Simulation summary

With HSE06, we obtain for Li2ScInO4 in I-4m2 a theoretical energy gap of 4.51 eV. With HSE06, we obtain for AcVO4 in P21/c a theoretical energy gap of 5.29 eV. Calculations on MgInSbTe in Pca21 with r2SCAN+rVV10 yield a theoretical energy gap of 1.55 eV. Calculations on Ga5O6N in C2/m with HSE06 yield a theoretical energy gap of 3.70 eV. Calculations on 2H-LaBr2 with HSE06 yield a theoretical energy gap of 1.18 eV. Calculations on KBaBi2Nb3O12 in Cm with r²SCAN yield a theoretical energy gap of 1.80 eV. Calculations on CsBeSiH5 in Pnnm with G0W0 with spin-orbit coupling yield a theoretical energy gap of 6.04 eV. With HSE06+D3, we obtain for BiMg2SbAs2Br4 in R3m a theoretical energy gap of 1.44 eV.